SrZnBiH (P3m1) / PET-OMAD-S (machine-learned potential) / volume per atom 21.8 Å³/atom
LuAg2In (I4/mmm) / OFR2 / volume per atom 19.7 Å³/atom